wurtzite GaN (P63mc), Ta on Ga's site, charge +1, spin 1/2, about Cs symmetry, nucleus: N with 3 Ga at 1.98 Å and 1 Ta at 2.05 Å, 2.05 Å from the atom with the most spin by PBEsol on HSE06 geometries => isotropic hyperfine parameter A_iso of ¹⁴N 0.47 MHz, axial part b of the ¹⁴N hyperfine interaction (A∥ = a_iso + 2b) 0.99 MHz, ¹⁴N nuclear quadrupole coupling constant -0.95 MHz, site spin magnetisation (Voronoi-cell integration) 0.038 electrons
AlN, pair made of a missing nitrogen atom and gallium replacing aluminum, charge +2, spin 1/2, about Cs symmetry, nucleus: N with 4 Al at 1.84 to 1.92 Å, 3.71 Å from the atom with the most spin, mean of 2 alike by PBEsol on HSE06 geometries => isotropic hyperfine parameter A_iso of ¹⁴N 4.04 MHz, axial part b of the ¹⁴N hyperfine interaction (A∥ = a_iso + 2b) 1.51 MHz, ¹⁴N nuclear quadrupole coupling constant 0.44 MHz, site spin magnetisation (Voronoi-cell integration) 0.029 electrons
sinoite (Si₂N₂O), cobalt replacing silicon, charge +1, spin 3, about C1 symmetry, nucleus: N with 2 Si at 1.75 to 1.76 Å and 1 Co at 1.91 Å, 1.91 Å from the atom with the most spin by HSE06 => isotropic hyperfine parameter A_iso of ¹⁴N 10.8 MHz, axial part b of the ¹⁴N hyperfine interaction (A∥ = a_iso + 2b) 4.66 MHz, ¹⁴N nuclear quadrupole coupling constant 3.28 MHz, EFG asymmetry parameter η 0.22, site spin magnetisation (Voronoi-cell integration) 0.798 electrons, atomic s spin population ρ_s (PAW sphere) 0.031 electrons
h-BN (P63/mmc), Mg on B's site, at the measured lattice, charge +1, spin 1, about C3v symmetry, nucleus: N with 2 B at 1.43 Å and 1 Mg at 1.99 Å, with the most spin, mean of 3 alike by r2SCAN on HSE06 geometries (remark: in a test radical the isotropic part was over 25% off the all-electron value) => isotropic hyperfine parameter A_iso of ¹⁴N 29.0 MHz, axial part b of the ¹⁴N hyperfine interaction (A∥ = a_iso + 2b) 13.8 MHz
β-Si₃N₄ (P6₃/m), cadmium replacing silicon, charge 0, spin 1, about Cs symmetry, nucleus: N with 2 Si at 1.73 Å and 1 Cd at 2.10 Å, with the most spin by PBEsol on HSE06 geometries => isotropic hyperfine parameter A_iso of ¹⁴N 7.55 MHz, axial part b of the ¹⁴N hyperfine interaction (A∥ = a_iso + 2b) 13.5 MHz, ¹⁴N nuclear quadrupole coupling constant 3.08 MHz, site spin magnetisation (Voronoi-cell integration) 0.557 electrons